Calculated properties

* bixbyite In₂O₃, O vacancy, charge +1, spin 1/2, about C1 symmetry, nucleus: In with 6 O at 2.13 to 2.22 Å, 6.74 Å from the atom with the most spin: HSE06 (remark: probably depends on the cell's size; the isotropic part lacks core polarization) ¹¹⁵In HFC tensor principal value closest to zero 167 MHz, A(¹¹⁵In) principal value (second largest in magnitude) 167 MHz, ¹¹⁵In HFC tensor principal value of greatest magnitude 172 MHz
* indium gallium zinc oxide (InGaZnO₄) (No. 10), vacancy–Li defect pair (V_O–Li_Zn), Ga and Zn ordered in rows, charge 0, spin 1/2, on the O site with 3 In and 1 Zn at a mean 2.12 Å, about Cs symmetry, nucleus: In with 5 O at 2.13 to 2.21 Å, 3.38 Å from the atom with the most spin, mean of 2 alike: HSE06 (remark: this charge is never the stable one; the isotropic part lacks core polarization) ¹¹⁵In HFC tensor principal value closest to zero 946 MHz, A(¹¹⁵In) principal value (second largest in magnitude) 948 MHz, ¹¹⁵In HFC tensor principal value of greatest magnitude 1032 MHz
* zinc-blende InP (F-43m), interstitial P, charge +2, spin 1/2, about C3v symmetry, nucleus: In with 4 P at 2.55 to 2.57 Å, 5.76 Å from the atom with the most spin: HSE06 (remark: this charge is never the stable one; the isotropic part lacks core polarization) ¹¹⁵In HFC tensor principal value closest to zero 24.2 MHz, A(¹¹⁵In) principal value (second largest in magnitude) 24.2 MHz, ¹¹⁵In HFC tensor principal value of greatest magnitude 41.9 MHz